Computed values

## Sn2Sr3Se7 (110) surface [P2_1/c, monoclinic]
r²SCAN+rVV10 results
specific surface energy: 0.48 J m⁻²